Simulation summary

When Y5Ru4In in P4/mmm is calculated with r²SCAN (remark: metallic, and in good metals electrons carry most of the heat), the bulk-to-shear modulus ratio is 2.29, the longitudinal elastic wave velocity (vl) is 4.52 km s⁻¹, the speed of sound (transverse waves) is 2.37 km s⁻¹, the vm is 2.66 km s⁻¹, the θD is 287 K and the κL,min is 0.68 W m-1 K-1.

We ran r2SCAN+rVV10 shifted to the HSE06 gap on Rb2Na2BaSb2 in R-3m and found that its ordinary index no at 589 nm (E ⊥ c) is 3.09 and its index of refraction along c at a wavelength of 589 nm is 2.85.